Calculated properties

Task: estimate the PBE result for Mg$_{3}$O$_{2}$Se (space group P$\bar{3}$m1).
Answer: elastic constant C$_{44}$ 62.21 GPa, VRH Poisson's ratio 0.302, polycrystalline longitudinal sound velocity 6.471 km/s, speed of sound (shear waves, polycrystal) 3.445 km/s and elastic Debye temperature θ$_{D}$ 486.7 K

Q: What does MACE-MPA-0 (machine-learned potential) give for NbMoN2 (space group P-6m2)?
A: The elastic constant C$_{44}$ is 141.5 GPa.

Q: What does PBEsol give for TlAlPAs (space group P3m1)?
A: The elastic constant C$_{44}$ is 23.79 GPa, the VRH Poisson's ratio is 0.298, the polycrystalline longitudinal sound velocity is 4.238 km/s, the speed of sound (shear waves, polycrystal) is 2.273 km/s and the elastic Debye temperature θ$_{D}$ is 259.1 K.

Task: estimate the Stillinger-Weber (force field) result for ordered Hg$_{0.2}$Zn$_{0.8}$S (space group I$\bar{4}$m2).
Answer: elastic constant C$_{44}$ 21.98 GPa, VRH Poisson's ratio 0.373, polycrystalline longitudinal sound velocity 4.535 km/s, speed of sound (shear waves, polycrystal) 2.040 km/s and elastic Debye temperature θ$_{D}$ 249.2 K

Task: estimate the MACE-MPA-0 (machine-learned potential) result for Ga$_{3}$Al$_{2}$N$_{3}$As$_{2}$ (space group R3m).
Answer: elastic constant C$_{44}$ 25.94 GPa, VRH Poisson's ratio 0.348, H$_{V}$ (empirical estimate) 4.727 GPa, polycrystalline longitudinal sound velocity 5.231 km/s, speed of sound (shear waves, polycrystal) 2.525 km/s and elastic Debye temperature θ$_{D}$ 339.7 K

Task: estimate the PET-OMat-S (machine-learned potential) result for TiPtSi$_{4}$ (space group R$\bar{3}$m).
Answer: elastic constant C$_{44}$ 61.66 GPa

Q: What does MACE-MPA-0 (machine-learned potential) give for Hf2ZrNbO8 (space group R3m)?
A: The elastic constant C$_{44}$ is 163.7 GPa, the VRH Poisson's ratio is 0.337, the polycrystalline longitudinal sound velocity is 6.754 km/s, the speed of sound (shear waves, polycrystal) is 3.352 km/s and the elastic Debye temperature θ$_{D}$ is 504.6 K.

Task: estimate the SevenNet-l3i5 (machine-learned potential) result for Li$_{3}$SbTe$_{3}$S (space group R3m).
Answer: elastic constant C$_{44}$ 6.86 GPa

Task: estimate the MACE-MPA-0 (machine-learned potential) result for LiCrAsI (space group P3m1).
Answer: elastic constant C$_{44}$ 11.05 GPa, VRH Poisson's ratio 0.307, polycrystalline longitudinal sound velocity 3.380 km/s, speed of sound (shear waves, polycrystal) 1.784 km/s and elastic Debye temperature θ$_{D}$ 210.5 K

Q: What does SevenNet-l3i5 (machine-learned potential) give for Co$_{4}$Rh$_{3}$Al$_{7}$ (space group P3m1)?
A: The elastic constant C$_{44}$ is 47.29 GPa, the VRH Poisson's ratio is 0.359, the polycrystalline longitudinal sound velocity is 5.760 km/s, the speed of sound (shear waves, polycrystal) is 2.702 km/s and the elastic Debye temperature θ$_{D}$ is 376.7 K.

Task: estimate the CHGNet 0.3.0 (machine-learned potential) result for Fe$_{3}$TeO$_{6}$ (space group R$\bar{3}$) (remark: not the ground state; doubtful: it relaxed to a cell whose proportions differ from the given one's by over 8%).
Answer: elastic constant C$_{44}$ 28.25 GPa, VRH Poisson's ratio 0.390, polycrystalline longitudinal sound velocity 5.131 km/s, speed of sound (shear waves, polycrystal) 2.183 km/s and elastic Debye temperature θ$_{D}$ 319.8 K

Q: What does MACE-MPA-0 (machine-learned potential) give for Ag$_{4}$Bi$_{3}$Sb (space group P$\bar{6}$m2)?
A: The elastic constant C$_{44}$ is 22.12 GPa and the VRH Poisson's ratio is 0.404.